Simulation summary

With r²SCAN+rVV10, we obtain for a 2-atom Ni nanocluster on β-Si3N4(10-10) whose surface holds 4.5 NH2 and 4.5 NH per nm² (most favorable stacked or standing-up configuration) (remark: may include a change of the surface itself; an atom lies within the surface) a shortest Ni-Ni distance within the cluster of 2.20 Å, a shortest distance to a surface N atom of 2.02 Å, a net Bader charge on the cluster of -0.05 e, a net Hirshfeld spin moment on the cluster of 1.9 μB and an adhesion energy against the free cluster frozen in this shape (positive if bound) of 2.62 eV.
With DFT-PBEsol, we obtain for a 4-atom Ni cluster on the bare RuO2(110) surface (most favorable stacked or standing-up configuration) (remark: the slab's magnetism may be an artefact) a shortest Ni-Ni distance within the cluster of 2.22 Å, a shortest distance to a surface O atom of 1.82 Å, a net Bader charge on the cluster of 1.26 e, a net Hirshfeld spin moment on the cluster of 3.1 μB and an adhesion energy against the free cluster frozen in this shape (positive if bound) of 7.72 eV.
With r²SCAN+rVV10, we obtain for Ni_5 on bare Si(100)-p(2×2) with tilted (buckled) dimers (most stable isomer lying flat on the surface) (remark: may include a change of the surface itself; an atom lies within the surface; the lowest form lies wholly beneath the top layer; the flat form isn't level) a shortest Ni-Ni distance within the cluster of 2.44 Å, a shortest distance to a surface Si atom of 2.23 Å, a net Bader charge on the cluster of -1.83 e, a net Hirshfeld spin moment on the cluster of 0.0 μB and an adhesion energy against the free cluster frozen in this shape (positive if bound) of 17.26 eV.